First-principles data

With transition-state theory on r2SCAN+rVV10, we obtain for the reaction [C5H9O2]* + Mo(CO)6 → [C5H9O2]Mo(CO)5* + CO at a full inhibitor layer of pivalic acid (bound by tBuCOOH → C5H9O2* + ½ H2; 3.9 per nm²), less one molecule per cell, on bare TiN(100) surface (1.78 nm² slab cell, gas phase at 10 Pa) (remark: not checked against measurements; from a constrained structure, not a true saddle; its electronic state is in doubt; the final products' energy is unknown; with estimated vibrations) a log10(net TOF / s⁻¹) at 150 °C, without competing reactions of -50.6, a log10(net TOF / s⁻¹) at 250 °C, without competing reactions of -41.3 and a log10(net TOF / s⁻¹) at 350 °C, without competing reactions of -35.0.

With transition-state theory on rev-vdW-DF2//r2SCAN+rVV10, we obtain for the reaction [C6H6N]* + Hf(NMe2)4 → NMe2* + [C6H6N]Hf(NMe2)3 (Hf(NMe2)4 = tetrakis(dimethylamido)hafnium) at a full inhibitor layer of aniline (bound by aniline + OH* → C6H6N* + H2O; 4.9 per nm²), less one molecule per cell, on hydroxylated wurtzite ZnO(0001), with 5.6 bridging OH per nm² (1.44 nm² cell, gas at 10 Pa) (remark: not checked against measurements; a higher saddle may lie on the way; a surface atom is drawn up, over an unknown barrier; in the adsorbed product the ligand only bridges to the surface; no saddle was found; other bonds change too; the polar slab has an unscreened field; the products lie above the transition state; with estimated vibrations) a log10(net TOF / s⁻¹) at 150 °C, without competing reactions of -30.1, a log10(net TOF / s⁻¹) at 250 °C, without competing reactions of -23.9 and a log10(net TOF / s⁻¹) at 350 °C, without competing reactions of -20.0.

With transition-state theory on r2SCAN+rVV10, we obtain for the reaction MoO2Cl2 → MoO2Cl* + Cl* at a full inhibitor layer of bis(dimethylamino)dimethylsilane (bound by SiMe2(NMe2)2 → SiC4H12N* + C2H6N*; 1.3 per nm²), less one molecule per cell, on pristine cubic TaN(100), distorted (1.54 nm² slab cell, gas phase at 10 Pa) (remark: not checked against measurements; its electronic state is in doubt; other bonds change too; the ideal slab's distortion is peculiar to this cell; with estimated vibrations) a log10(net TOF / s⁻¹) at 250 °C, without competing reactions of 4.2, a log10(net TOF / s⁻¹) at 400 °C, without competing reactions of 4.1 and a log10(net TOF / s⁻¹) at 550 °C, without competing reactions of 4.0.

With transition-state theory on rev-vdW-DF2//r2SCAN+rVV10, we obtain for the reaction Ru(acac)2(CO)2 → Ru(acac)(CO)2* + acac* (Ru(acac)2(CO)2 = bis(acetylacetonato)dicarbonylruthenium) at a full inhibitor layer of acetic acid (bound by AcOH → C2H3O2* + ½ H2; 7.6 per nm²) on Ru (0001), bare (1.57 nm² slab cell, gas phase at 10 Pa) (remark: not checked against measurements; a surface atom is drawn up, over an unknown barrier; from a constrained structure, not a true saddle; the final products' energy is unknown; with estimated vibrations) a log10(net TOF / s⁻¹) at 150 °C, without competing reactions of -88.0, a log10(net TOF / s⁻¹) at 250 °C, without competing reactions of -71.9 and a log10(net TOF / s⁻¹) at 350 °C, without competing reactions of -60.9.

Calculations on the reaction RuCpEt(CO)2 → Ru(C5H5)Et(CO)* + CO (RuCpEt(CO)2 = dicarbonyl(cyclopentadienyl)(ethyl)ruthenium) on wurtzite CoO(0001) with 5.7 bridging OH per nm² (a model of cobalt's native oxide) (1.40 nm² cell, gas at 10 Pa) with transition-state theory on optB88-vdW//r2SCAN+rVV10 (remark: r2SCAN+rVV10 missed its lab check on sticking probabilities; a higher saddle may lie on the way; other bonds change too; this method nearly closes the oxide's gap; with estimated vibrations) yield a log10(net TOF / s⁻¹) at 150 °C, without competing reactions of -10.7, a log10(net TOF / s⁻¹) at 250 °C, without competing reactions of -9.0, a log10(net TOF / s⁻¹) at 350 °C, without competing reactions of -7.8 and a log10(net TOF / s⁻¹) at 450 °C, without competing reactions of -7.0.

Calculations on the reaction O-[C6H11]* + Hf(NMe2)4 → O-Hf(NMe2)3* + [C6H11]NMe2 (Hf(NMe2)4 = tetrakis(dimethylamido)hafnium) at a full inhibitor layer of 3-hexyne (bound by hexyne + H* → C6H11*; 2.7 per nm²), less one molecule per cell, on amorphous MoO3 with 4.1 OH per nm² (a model of molybdenum's native oxide) (1.46 nm² cell, gas at 10 Pa) with transition-state theory on HSE06-D3(BJ)//r2SCAN+rVV10 (remark: not checked against measurements; from a constrained structure, not a true saddle; its electronic state is in doubt; one patch of a glass that a learned potential made; with estimated vibrations) yield a log10(net TOF / s⁻¹) at 150 °C, without competing reactions of -3.5, a log10(net TOF / s⁻¹) at 250 °C, without competing reactions of -3.5 and a log10(net TOF / s⁻¹) at 350 °C, without competing reactions of -3.5.

Calculations on the reaction HfCp(NMe2)3 → C11H22HfN3* + H* (by C-H scission; HfCp(NMe2)3 = (cyclopentadienyl)tris(dimethylamido)hafnium) at a full inhibitor layer of thiophene (bound by thiophene → C4H3S* + ½ H2; 4.7 per nm²) on bare Cu(111) (1.48 nm² cell, gas at 10 Pa) with transition-state theory on optB88-vdW//r2SCAN+rVV10 (remark: not checked against measurements; a product has no bond to the surface, and might desorb; assumes that the H is carried off; with estimated vibrations) yield a log10(net TOF / s⁻¹) at 150 °C, without competing reactions of -15.8, a log10(net TOF / s⁻¹) at 250 °C, without competing reactions of -13.3 and a log10(net TOF / s⁻¹) at 350 °C, without competing reactions of -11.5.

With transition-state theory on optB88-vdW//r2SCAN+rVV10, we obtain for the reaction Ru(EtCp)2 → Ru(EtCp)* + EtCp* (Ru(EtCp)2 = bis(ethylcyclopentadienyl)ruthenium) on disordered RuO2 layer on Ru(0001), with 3.8 OH per nm² (a model of ruthenium's native oxide) (1.57 nm² slab cell, gas phase at 10 Pa) (remark: r2SCAN+rVV10 missed its lab check on sticking probabilities; a lower path may exist; its electronic state is in doubt; one patch of a glass that a learned potential made; the product can fall back, so it assumes a further step that takes 1 s; the saddle covers only part of the step; with estimated vibrations) a log10(net TOF / s⁻¹) at 150 °C, without competing reactions of -20.1, a log10(net TOF / s⁻¹) at 250 °C, without competing reactions of -18.3, a log10(net TOF / s⁻¹) at 350 °C, without competing reactions of -17.8 and a log10(net TOF / s⁻¹) at 450 °C, without competing reactions of -17.4.